Task: estimate the r2SCAN result for CaPd6Bi6 (Immm, #71).
Answer: closest Pd–Bi contact distance 2.91 Å and closest Ca–Bi contact distance 3.15 Å

Q: What does HSE06 give for Yb2MgRuO6 (R-3, #148)?
A: The calculated minimum direct band gap is 1.89 eV.

Q: What does r2SCAN give for ZnSc4Se3 (Cmmm, #65)?
A: The width of the hyperbolic frequency range is 0.00 eV and the mean interband ε″ (800–2500 nm) is 24.

Task: estimate the r2SCAN result for Zr6SnSb2 (P-62m, #189).
Answer: enthalpy of formation -0.66 eV per atom

Task: estimate the r2SCAN result for AgSe2 (Pa-3).
Answer: 4d orbital population per Ag atom (occupied states) 9.7, normalized first moment of the occupied Ag 4d projected density of states about E_F -4.17 eV, 4p orbital population per Se atom (occupied states) 4.4 and normalized first moment of the occupied Se 4p projected density of states about E_F -3.44 eV

Task: estimate the r2SCAN result for Y2RuSn (P4/mmm, #123).
Answer: closest Y–Ru contact distance 2.93 Å and closest Y–Sn contact distance 3.38 Å

Q: What does r2SCAN give for NbV2In (P4/mmm)?
A: The bare intraband plasma frequency ħω_p is 2.27 eV, the lowest principal unscreened plasma frequency is 1.52 eV, the lowest plasmon energy is 14.90 eV, the solar-weighted absorptance of an optically thick sample is 46 %, the light transmittance τ_v of a 10 nm layer is 16 % and the width of the hyperbolic frequency range is 0.00 eV.

Task: estimate the r2SCAN result for Pd3SbO8 (R-3m, #166).
Answer: colour parameter L* 61, CIE a* -1, b* -2 and chroma (C*_ab) 2

Task: estimate the r2SCAN result for La2O2Se (P-3m1).
Answer: ratio of bulk modulus to shear modulus 1.93, longitudinal speed of sound 5.15 km s⁻¹, transverse elastic wave velocity v_t 2.85 km s⁻¹, mean acoustic wave velocity 3.17 km s⁻¹, θ_Debye 344 K and minimum lattice thermal conductivity 0.80 W/m·K

Task: estimate the r2SCAN result for NiAuAl (I4mm, #107).
Answer: reflectance at 450 nm 41 %, reflectance at 550 nm 54 %, reflectance at 633 nm 66 % and reflectance at 650 nm 67 %

Q: What does r2SCAN give for LaMgZn2Si2 (P-3m1, #164)?
A: The density of electronic states at ε_F is 0.30 per eV per atom.

Task: estimate the r2SCAN result for Hf2Ta3Ru (P6_3/mmc, #194).
Answer: bulk modulus B_0 187 GPa

Task: estimate the r2SCAN result for Ca4AgIn (P21/m).
Answer: imaginary part of the dielectric constant due to interband transitions at 0.5 eV 84, imaginary part of the dielectric constant due to interband transitions at 0.75 eV 44, imaginary part of the dielectric constant due to interband transitions at 1 eV 29, imaginary part of the dielectric constant due to interband transitions at 1.25 eV 21, imaginary part of the dielectric constant due to interband transitions at 1.5 eV 18 and imaginary part of the dielectric constant due to interband transitions at 2 eV 9.9

Q: What does r2SCAN give for K3Cd2Cl2F5 (I4/mmm, #139)?
A: The calculated bandgap energy is 4.25 eV.

Q: What does r2SCAN give for LaPt2Cu3 (Cmmm, #65)?
A: The reflectance at 450 nm is 55 %, the reflectance at 550 nm is 62 %, the reflectance at 633 nm is 61 % and the reflectance at 650 nm is 61 %.

Task: estimate the r²SCAN+rVV10 result for AgPbOBr (P4/nmm, #129).
Answer: volume 26.4 Å3/atom

Q: What does r2SCAN give for Ag6Au3In2 (C2/m, #12)?
A: The orbital-resolved DOS at E_F for Ag 4d (eV⁻¹ per Ag atom) is 0.047, the orbital-resolved DOS at E_F for Au 5d (eV⁻¹ per Au atom) is 0.073, the orbital-resolved DOS at E_F for In 5s (eV⁻¹ per In atom) is 0.11 and the orbital-resolved DOS at E_F for In 5p (eV⁻¹ per In atom) is 0.50.

Q: What does r²SCAN+rVV10 give for K2SnAs2Se6 (P-3, #147)?
A: The closest As–Se contact distance is 2.40 Å, the closest Sn–Se contact distance is 2.71 Å and the closest K–Se contact distance is 3.30 Å.

Q: What does r²SCAN+rVV10 give for EuSc2Te4 (P2/m, #10)?
A: The volume magnetization μ_0M is 0.36 T and the spin polarization at E_F is 86 %.

Task: estimate the r²SCAN+rVV10 result for Tl4HoTm3S8 (R-3m) (remark: 4f levels left out).
Answer: calculated band gap in the presence of spin-orbit coupling 1.41 eV

Task: estimate the r²SCAN+rVV10 result for Sr3In4Bi4 (Immm, #71).
Answer: stiffness coefficient c11 50.5 GPa, stiffness coefficient c12 29.0 GPa, stiffness coefficient c13 23.2 GPa, stiffness coefficient c22 59.7 GPa, stiffness coefficient c23 28.7 GPa and stiffness coefficient c33 64.7 GPa

Task: estimate the r²SCAN+U result for Li4Fe2Cr3Ti3O16 (P1).
Answer: enthalpy of formation -2.51 eV per atom

Q: What does r2SCAN give for RbCaPbF7 (Cmcm, #63)?
A: The VB1–VB2 splitting is 0.00 eV.

Task: estimate the r2SCAN result for MgTaZn2 (P4/mmm).
Answer: enthalpy of formation -0.04 eV per atom

Task: estimate the r²SCAN+rVV10 result for C8H3ClN3OS4 (Pna2_1, #33).
Answer: avg. Bader charge (C) 0.36 e, avg. Bader charge (H) 0.12 e, avg. Bader charge (O) -1.19 e, avg. Bader charge (N) -1.34 e, avg. Bader charge (S) 0.55 e and avg. Bader charge (Cl) -0.24 e

Task: estimate the r²SCAN+rVV10 result for C5H10N10O2 (P-1, #2).
Answer: avg. Bader charge (C) 0.59 e, avg. Bader charge (H) 0.17 e, avg. Bader charge (O) -0.55 e and avg. Bader charge (N) -0.35 e

Task: estimate the r2SCAN result for Sc3TiNi4 (P4/mmm, #123).
Answer: bare intraband plasma frequency ħω_p 4.84 eV, lowest principal unscreened plasma frequency 3.00 eV, lowest plasmon energy 14.28 eV, solar-weighted absorptance of an optically thick sample 42 %, light transmittance τ_v of a 10 nm layer 43 % and width of the hyperbolic frequency range 0.00 eV

Q: What does r2SCAN give for Cu7In (Fm-3m)?
A: The volume is 12.7 Å3/atom.

Q: What does r²SCAN+rVV10 give for MgZrCl6 (P-31c, #163)?
A: The energy above the hull (EAH) is 0.0 meV per atom, the E_coh is 4.15 eV per atom and the density is 2.68 g cm⁻³.

Q: What does r2SCAN give for Ba2NiSi3 (P-62m, #189)?
A: The density of electronic states at ε_F is 0.43 per eV per atom.

Q: What does r2SCAN give for LaMgZnIn2 (I-4m2, #119)?
A: The density of electronic states at ε_F is 0.28 per eV per atom.

Q: What does r2SCAN give for ZrTiPd (I4mm)?
A: The bare intraband plasma frequency ħω_p is 4.11 eV, the lowest principal unscreened plasma frequency is 3.72 eV, the lowest plasmon energy is 11.90 eV, the localized surface plasmon resonance quality factor −ε_1/ε_2 at 633 nm is 0.25, the solar-weighted absorptance of an optically thick sample is 37 % and the light transmittance τ_v of a 10 nm layer is 16 %.